Computed values

crystal, symmetry, case, theory, remark, top optical phonon [cm-1]
Ti3Co2Ag3, P-62m, -, PET-OMat-S (machine-learned potential), without LO-TO splitting, 223
MnFeAl2, P4/mmm, -1% biaxial strain in the (100) plane, MACE-MPA-0 (machine-learned potential), without LO-TO splitting, 315
Li3NbO4, I4/mmm, -, r²SCAN+D3(BJ)-ATM, without LO-TO splitting, 701
MgCu2Ga, P4/mmm, +2.4% shear strain between [100] and [001], DFT-HSE06, without LO-TO splitting, 291
AuSnIn2, Pm, -, SevenNet-0 (machine-learned potential), without LO-TO splitting, 112
rocksaline MgMoN2, -, -0.8% uniaxial strain along [11-20], DFT-r2SCAN, without LO-TO splitting, 798
Mg2CdZn2Te5, I-4m2, -, DFT-HSE06, without LO-TO splitting, 295
MgNiTh2N4, Pmm2, +1.5% shear strain between [001] and [100], DFT-PBEsol, without LO-TO splitting, 611
Cs2Mg2Si2O7, P-31m, -, DFT-PBEsol, without LO-TO splitting, 849
V3Se2, I4/mmm, on the lattice of V3S2, r²SCAN+rVV10, without LO-TO splitting, 393
SrSb2SnO6, R3, +3% uniaxial strain along [0001], DFT-r2SCAN, doubtful; without LO-TO splitting, 704
ZnInAlTe4, I-4, -, DFT-PBEsol, without LO-TO splitting, 310
Ga2Al3As5, R3m, -, GFN1-xTB (tight binding), without LO-TO splitting, 358
Al5P3As2, C2, -, DFT-PBEsol, without LO-TO splitting, 426
In2AlGaP3As, Cm, -0.5% biaxial strain in the (010) plane, DFT-PBEsol, without LO-TO splitting, 400
GaAl3As4, P-4m2, -, DFT-PBEsol, without LO-TO splitting, 385
LiO2Cl, Cmcm, at 3 GPa, DFT (LDA), without LO-TO splitting, 826
Rb2Na2ThO4, C2/m, -, DFT-r2SCAN, without LO-TO splitting, 525
CuTiP2, P4/nmm, -, MACE-MPA-0 (machine-learned potential), without LO-TO splitting, 313
Cd3Zn3S2Te4, Cm, +1% biaxial strain in the (001) plane, DFT-HSE06, without LO-TO splitting, 270
Zr2PdIrCu2In2, P-4m2, -, MACE-MPA-0 (machine-learned potential), without LO-TO splitting, 179
ScRhTe, F-43m, +2.25% biaxial strain in the (001) plane, DFT-r2SCAN, without LO-TO splitting, 232
GaB2N2P, I-4m2, -, DFT-PBEsol, without LO-TO splitting, 926
BeHgZn2S4, I-42m, -, DFT-PBEsol, without LO-TO splitting, 550
La2Au3Ga, Pmm2, on the lattice of Sr2Au3Ga, DFT-r2SCAN, without LO-TO splitting, 197
Cu3AsS4, P-43m, at 0.5 GPa, DFT (LDA), without LO-TO splitting, 352
GdInAl3, I4mm, -, DFT-HSE06, not the ground state; without LO-TO splitting, 349
SrMgCdN2, I4mm, on the lattice of SrMgZnN2, DFT-r2SCAN, without LO-TO splitting, 795
Ti2VAu, P42/mmc, -, PET-MAD-S 1.6 (machine-learned potential), without LO-TO splitting, 316
ZrPt2SSe5, P3m1, +1.5% uniaxial strain along [0001], r²SCAN+D3(BJ), without LO-TO splitting, 317
AgSb2Sn, P4mm, -, DFT-HSE06, without LO-TO splitting, 99
TlHSe, P-1, -, rVV10, without LO-TO splitting, 4242